DFT results

According to AM05, MnFe2Ni in P4/mmm (remark: doubtful: it includes the strain energy of another functional's geometry) has a formation energy from the elements of -0.01 eV/atom.
According to r²SCAN, InTlNa2Br4 in P-1 (remark: doubtful: it includes the strain energy of another functional's geometry) has a formation energy from the elements of -1.38 eV/atom.
At the HSE level, CrW3Zr2 in R-3m (remark: doubtful: it includes the strain energy of another functional's geometry) shows a formation energy from the elements of 0.10 eV/atom.
At the GGA-PBEsol level, SnCdPb2Te4 in Cmmm shows a formation energy from the elements of -0.29 eV/atom.
At the MACE-MPA-0 (machine-learned potential) level, Al8Ni2Pt3AgIr2 in Amm2 shows a formation energy from the elements of -0.73 eV/atom.
At the AM05 level, Bi2ScBa3O9 in P-3m1 (remark: doubtful: it includes the strain energy of another functional's geometry) shows a formation energy from the elements of -2.22 eV/atom.
At the GGA-PBEsol level, Ca3MgW4O16 in C2 shows a formation energy from the elements of -2.64 eV/atom.
At the HSE level, Ga2YSb in P4/mmm (remark: doubtful: it includes the strain energy of another functional's geometry) shows a formation energy from the elements of -0.55 eV/atom.
At the SevenNet-0 (machine-learned potential) level, BiPd12Y2As in I4/mmm shows a formation energy from the elements of -0.55 eV/atom.
According to MACE-MPA-0 (machine-learned potential), GaPt6Mg in P4/mmm has a formation energy from the elements of -0.52 eV/atom.
According to r2SCAN+rVV10, Zn6Cu4PdNi in I4/mmm has a formation energy from the elements of -0.19 eV/atom.
At the SevenNet-0 (machine-learned potential) level, Co5Pt4Mn in P4/m shows a formation energy from the elements of -0.09 eV/atom.
According to GGA-PBEsol, MgHgBeS3 in Imm2 has a formation energy from the elements of -0.81 eV/atom.
At the SevenNet-0 (machine-learned potential) level, Cd8Se3Te5 in P3m1 shows a formation energy from the elements of -0.53 eV/atom.
At the MACE-MPA-0 (machine-learned potential) level, GaRhSc in Pnma shows a formation energy from the elements of -0.87 eV/atom.
At the HSE level, CoGdGe3 in Pmn21 shows a formation energy from the elements of -0.39 eV/atom.